{"compound": "Rb2KScH6(110) surface", "space_group": "Fm-3m", "system": "slab thickness = 6.5 Å", "method": "DFT-PBE", "ionization potential [eV]": 4.4}
{"compound": "chalcopyrite BeSiN2(110) surface", "system": "slab thickness = 7.2 Å", "method": "DFT-PBE", "ionization potential [eV]": 6.0}
{"compound": "Hf2S2TeSe", "system": "2D sheet", "method": "PW91", "ionization potential [eV]": 5.3}
{"compound": "BiSbSe2Te", "space_group": "R3m", "system": "2D sheet, thickness of 2 layers", "method": "PBE+D3", "ionization potential [eV]": 5.3}
{"compound": "AgCuS(100) surface", "space_group": "Cmcm", "system": "slab thickness = 7.8 Å", "method": "DFT-PBEsol", "ionization potential [eV]": 5.5}
{"compound": "GeTe", "system": "sheet", "method": "DFT-PBE", "ionization potential [eV]": 4.2}
{"compound": "AgLiS", "space_group": "Cmcm", "system": "(100) surface, 4.5 Å film", "method": "PBE+D3", "ionization potential [eV]": 5.5}
{"compound": "Mg2PCl(11-20) surface", "space_group": "P-6m2", "system": "slab thickness = 9.0 Å", "method": "DFT-PBEsol", "ionization potential [eV]": 5.0}
{"compound": "w-BN(10-10) surface", "system": "slab thickness = 11.0 Å", "method": "DFT-PBEsol", "ionization potential [eV]": 6.3}
{"compound": "WMoS4", "space_group": "Pm", "system": "2D sheet, thickness of 3 layers", "method": "optB88-vdW", "remark": "doubtful", "ionization potential [eV]": 5.6}
{"compound": "LiAlS2(11-20) surface", "space_group": "P3m1", "system": "slab thickness = 5.6 Å", "method": "DFT-PBE", "ionization potential [eV]": 6.4}
{"compound": "Sc2AlN3(100) surface", "space_group": "Cmc2_1", "system": "slab thickness = 5.3 Å", "method": "DFT (LDA)", "ionization potential [eV]": 3.2}
{"compound": "monoclinic Ga2O3(100) surface", "system": "slab thickness = 6.0 Å", "method": "HSE06@PBE", "ionization potential [eV]": 8.4}
{"compound": "WSe2", "system": "2D sheet", "method": "hybrid DFT (HSE06)", "ionization potential [eV]": 5.5}
{"compound": "SiGe(010) surface", "space_group": "Imm2", "system": "5.9 Å thick hydrogen-passivated film", "method": "HSE06@PBE", "ionization potential [eV]": 5.0}
{"compound": "GeSb2Se2Te2", "space_group": "R3m", "system": "2D sheet, thickness of 2 layers", "method": "rev-vdW-DF2", "remark": "doubtful", "ionization potential [eV]": 5.8}
{"compound": "ScGaN2", "space_group": "R-3m", "system": "(10-10) surface, 4.5 Å film", "method": "DFT-PBEsol", "ionization potential [eV]": 3.0}
{"compound": "HfZrO4(010) surface", "space_group": "Pc", "system": "slab thickness = 15.1 Å", "method": "PBE+rVV10L", "ionization potential [eV]": 7.1}
{"compound": "wurtzite MgTe(11-20) surface", "space_group": "P6_3mc", "system": "slab thickness = 11.5 Å", "method": "DFT (r2SCAN)", "ionization potential [eV]": 6.1}
{"compound": "In2GaP3", "space_group": "I-4m2", "system": "(100) surface, 4.1 Å film", "method": "DFT-PBE", "ionization potential [eV]": 5.4}
{"compound": "GeCrTe3", "space_group": "R-3", "system": "2D sheet, thickness of 2 layers", "method": "WC", "ionization potential [eV]": 5.0}
{"compound": "RbNaF2(110) surface", "space_group": "P4/mmm", "system": "slab thickness = 10.6 Å", "method": "DFT (LDA)", "ionization potential [eV]": 5.8}
{"compound": "SnSiO4", "system": "(100) film, about 9 Å thick (on the ordered crystal's own axes), with S for the outermost O", "method": "DFT-PBE", "ionization potential [eV]": 6.2}
{"compound": "B4N3P", "space_group": "R-3m", "system": "2D sheet, thickness of 3 layers", "method": "PBE+D3(BJ)", "remark": "doubtful", "ionization potential [eV]": 5.8}